DFT results

* the gas-phase reaction Hf(hmds)(OMe)3 → Hf(OMe)3 + hmds, hmds: bis(trimethylsilyl)amido: PBE0-D3(BJ) d_reactant(Hf-N), leaving ligand 2.065 angstrom, overall Wiberg-Mayer bond order between the leaving ligand and the rest of the complex 0.85, compliance-based force constant of the bond that breaks 258 N/m, sum of Bader atomic charges over the leaving ligand in the reactant -0.64 e, vertical bond dissociation energy, electronic energy only 495 kJ/mol
* amorphous InGaZnO4 (cooled at 270 K/ps), O atom (neighbours Zn at 1.96 Å (which has 4 O), Zn at 1.99 Å (5 O), In at 2.08 Å (4 O), Zn at 2.16 Å (4 O); 3.14 Å from the defect) at an O vacancy holding one H (charge +1; as H on metal; the missing O was bonded to 2 In and 1 Ga; nearest metals Ga at 1.5 Å, In at 2.2 Å, In at 2.7 Å, Ga at 3.5 Å and Ga at 3.6 Å): HSE06 on r²SCAN geometries (remark: such values missed their lab check; a learned potential made the glass) ¹⁷O quadrupole coupling C_Q (eQV_zz/h) -3.49 MHz, asymmetry parameter of the nuclear quadrupole interaction 0.66